Computed values

B2 Ba1 O6 V1 in R-3 by r2SCAN+U → shortest B–O bond length 1.37 Å, shortest V–O bond length 1.92 Å, shortest Ba–O bond length 2.81 Å
monoclinic Nb6C5 in C2/m by r2SCAN → mean Nb Bader volume 12.7 Å³, mean C Bader volume 11.7 Å³